Q: What does HSE06 on r2SCAN geometries give for a Ga atom (bonded to 5 O at 1.83 to 2.06 Å) in amorphous phase of InGaZnO4 (3 K/ps quench) (pristine, quenched model 4) (remark: such values missed their lab check; a learned potential made the glass)?
A: The ⁷¹Ga NMR quadrupolar coupling parameter C_Q is 21.8 MHz.